Simulation summary

With r2SCAN+rVV10, we obtain for NiPd<sub>2</sub>IrSi<sub>4</sub> (Pm) a density of states within about 0.4 eV of the Fermi energy of 0.232 states/eV per atom.
With WC, we obtain for TlInCuCl2Br2 (Cmmm) (remark: doubtful: the average over energy may be far from the value at the Fermi level itself, and can even change the other way) a density of states within about 0.4 eV of the Fermi energy of 0.460 states/eV per atom.
Calculations on Fe<sub>2</sub>Y<sub>4</sub>Cd<sub>3</sub> (P2/m) (magnetic ordering: ferromagnetic) with vdW-DF-cx yield a density of states within about 0.4 eV of the Fermi energy of 0.900 states/eV per atom, a spin polarisation in the vicinity of the Fermi level of -20.89 % and a maximum site-projected spin moment of 1.485 μ_B.
Calculations on Ca5CrNi2O8 (P4/mmm) with r²SCAN yield a density of states within about 0.4 eV of the Fermi energy of 0.160 states/eV per atom, a spin polarisation in the vicinity of the Fermi level of -47.89 % and a maximum site-projected spin moment of 2.822 μ_B.
With rev-vdW-DF2, we obtain for IrCo<sub>3</sub>Fe<sub>2</sub>Ti<sub>6</sub> (I4mm) (under biaxial strain of -4.5% in the (110) plane) a density of states within about 0.4 eV of the Fermi energy of 1.017 states/eV per atom, a spin polarisation in the vicinity of the Fermi level of 2.35 % and a maximum site-projected spin moment of 0.207 μ_B.
With GGA-PBEsol, we obtain for Co5NiSe8 (F-43m) a density of states within about 0.4 eV of the Fermi energy of 0.619 states/eV per atom.
Calculations on ReNi5Al (P4/mmm) with TM yield a density of states within about 0.4 eV of the Fermi energy of 0.896 states/eV per atom.
With AM05, we obtain for ordered Hf<sub>1.5</sub>Ti<sub>0.5</sub>CS (P3m1) a density of states within about 0.4 eV of the Fermi energy of 0.237 states/eV per atom.
Calculations on Pt<sub>4</sub>TaS<sub>7</sub>Se<sub>3</sub> (P3m1) ([1-100]–[0001] shear strain: +2.25%) with r2SCAN+D3(BJ) yield a density of states within about 0.4 eV of the Fermi energy of 0.192 states/eV per atom, a strain energy E<sub>s</sub> of 0.572 meV atom⁻¹ and a shear stress of 0.407 GPa.
With rVV10, we obtain for Sr8Ir4CoPd3 (R3m) a density of states within about 0.4 eV of the Fermi energy of 0.761 states/eV per atom, a spin polarisation in the vicinity of the Fermi level of -15.33 % and a maximum site-projected spin moment of 1.362 μ_B.
Calculations on NbTa<sub>4</sub>CrGe<sub>6</sub> (P2/m) with PBEsol+SOC yield a density of states within about 0.4 eV of the Fermi energy of 0.655 states/eV per atom, a maximum site-projected spin moment of 2.825 μ_B and a maximum absolute site-resolved orbital moment m<sub>orb</sub> of 0.004 μ_B.
With v2-sregTM, we obtain for MoVP<sub>2</sub> (P6<sub>3</sub>/mmc) a density of states within about 0.4 eV of the Fermi energy of 0.515 states/eV per atom.